DFT results

Within HSE, the (010) surface of ScZr5Rh6 (space group Cmmm) (20.7 Å film) is found to have a theoretical VBM–CBM gap of 0.00 eV.